DFT results

Crystal & Functional & Distance to the nearest Re atom (at its lowest site) [Å] & Height above the clean surface's outermost atom (at its lowest site) [Å] & Bader charge (at its lowest site) [e] & Magnitude of its Hirshfeld spin moment (at its lowest site) [μB] & Energy in the hcp hollow less that in the fcc hollow [eV] \\
\hline
Sn adatom on Re(0001) & r2SCAN+rVV10 & 2.78 & 2.30 & 0.29 & 0.00 & 0.134 \\